crystal & space group & case & observed & functional & remark & magnetic moment [μB/atom] \\
\hline
chromium diarsenide (CrAs$_2$) & Pnnm, orthorhombic & moments aligned ↑↑↓↓ & - & DFT (r2SCAN) & - & 0.00 \\
RbNiF6 & R-3m & - & - & DFT-LDA & - & 0.12 \\
Mn2Ni2PdCu & I4/mmm & I4/mmm order with 56% unlike pairs & - & DFT (PBEsol) & - & 1.44 \\
intermetallic Co$_4$Ga$_3$Sn & R$\bar{3}$m, rhombohedral & - & - & DFT (r2SCAN) & - & 0.31 \\
ScCo2Sn & P4/mmm & P4/mmm order with 33% unlike pairs & ScCo2Sn (Fm-3m): saturation moment per atom 0.255 μB (at 4.2 or 5 K) & DFT (r2SCAN) & doubtful & 0.35 \\
Gd4BiSbN4 & P4/mmm & - & - & DFT (PBEsol) & - & 2.47 \\
C1 Mo1 Si2 Ti1 Y2 & Cm, monoclinic & Cm configuration, 33% heteroatomic pairs & - & hybrid DFT (HSE06) & - & 0.13 \\
Re2 S3 Te5 Ti2 & P3m1, trigonal & - & - & hybrid DFT (HSE06) & doubtful & 0.10 \\
Co2Ni2Cu3 & Imm2 & at 4 GPa & - & HISS & - & 0.79 \\
Fe3CoPtNi7 & Pmmm & +1% biaxial strain in the (001) plane, other dimensions held & - & HSE12s & - & 1.56 \\
Ag2 Ge1 Ni1 Se4 & I$\bar{4}$, tetragonal & ferromagnetic order & - & DFT (r2SCAN) & - & 0.23 \\
uranium diantimonide (USb$_2$) & Pnma, orthorhombic & - & - & AM05 & - & 0.70 \\
Ba1 K2 Mn1 O8 V2 & P$\bar{3}$m1, trigonal & +2% (11$\bar{2}$0) biaxial strain, out-of-plane dimension fixed & - & HSE12 & - & 0.36 \\
hexagonal Ni$_3$In & - & at a pressure of 16 GPa & - & HSE12s & - & 0.51 \\
H4CuO2Cl2 & Pmna & - & - & PBEsol0 & - & 0.11 \\
B2 cobalt monosilicide & - & - & - & DFT-LDA & - & 0.09 \\
manganese gallium silicide (Mn$_2$Ga$_2$Si) & P$\bar{3}$m1, trigonal & under biaxial strain of -3% in the (0001) plane & - & DFT-LDA & - & 0.50 \\
intermetallic CoPd$_4$Ni$_2$Cu & P4mm, tetragonal & under biaxial strain of -1% in the (001) plane & - & DFT (r2SCAN) & doubtful: the k-mesh, or the interpolation on it, may be too coarse & 0.60 \\
double perovskite Ba$_2$GdSbO$_6$ & - & - & - & DD-r2SCANH & - & 0.70 \\
barium manganese oxide (Ba$_3$Mn$_2$O$_5$) & Immm, orthorhombic & fixed Ba$_3$Cu$_2$O$_5$ cell & - & DFT (r2SCAN) & - & 0.71 \\
sodium neptunium oxide (Na$_3$NpO$_4$) & Fmmm, orthorhombic & - & - & hybrid DFT (HSE06) & - & 0.25 \\
Dy1 Po1 & R$\bar{3}$m, rhombohedral & under biaxial strain of +2.4% in the (11$\bar{2}$0) plane & - & DFT (PBEsol) & - & 0.00 \\
intermetallic MoCo & R$\bar{3}$m, rhombohedral & - & - & rSCAN & not the ground state & 0.80 \\
intermetallic Ni$_3$Fe & Pmmn, orthorhombic & under biaxial strain of -1% in the (001) plane & unstrained Ni3Fe (Cu3Au type, Pm-3m): saturation moment per atom 1.2 μB (ordered, approximate) & DFT (PBEsol) & - & 1.12 \\
intermetallic Pt$_5$FeZn$_4$ & P4/mmm, tetragonal & - & - & DFT (r2SCAN) & - & 0.37 \\
intermetallic Co$_4$Pd$_3$Pt$_2$ & C2/m, monoclinic & - & - & hybrid DFT (HSE06) & - & 1.11 \\
manganese dioxide (MnO$_2$) & Pnnm, orthorhombic & under biaxial strain of +1% in the (001) plane & - & DFT (PBEsol) & - & 0.00 \\
francium copper chloride (Fr$_2$CuCl$_5$) & P4/mmm, tetragonal & under biaxial strain of -1.5% in the (001) plane & - & hybrid DFT (HSE06) & doubtful: the k-mesh, or the interpolation on it, may be too coarse & 0.06 \\
Fe1 Ge1 Na2 S4 & C2, monoclinic & moments aligned in the same direction & - & DFT (r2SCAN) & - & 0.50 \\
nickel tantalum fluoride (NiTaF$_6$) & C2/m, monoclinic & fixed PdTaF$_6$ cell & - & rev-vdW-DF2 & - & 0.12 \\
chromium hafnium fluoride (CrHfF$_6$) & I4/mmm, tetragonal & AFM, alternating (001) planes & - & SCAN+rVV10 & - & 0.00 \\
intermetallic Fe$_4$Pt$_4$Ni & I4/mmm, tetragonal & at a pressure of 16 GPa & - & r2SCAN-L & - & 1.47 \\